| Formula | Theory | Remark | Bond dissociation energy at 0 K [eV] |
|---|---|---|---|
| gas-phase Mo(OH)₃ fragmentation yielding Mo(OH)₂ and OH | r²SCAN-D4//ωB97X-D3(BJ) | not checked against measurements | 4.40 |
| the gas-phase dissociation InH(NMe3) → In(NMe3) + H | PBE0-D3(BJ)//ωB97X-D3(BJ) | not checked against measurements | 2.48 |
| gas-phase dissociation SiMe(OEt)3 → Si(OEt)3 + CH3 | PBE0-D3(BJ)//ωB97X-D3(BJ) | not checked against measurements | 3.99 |
| F atom loss from gaseous ZrF₂(OH)₂ to form ZrF(OH)₂ | ωB97M-V//ωB97X-D3(BJ) | not checked against measurements | 6.70 |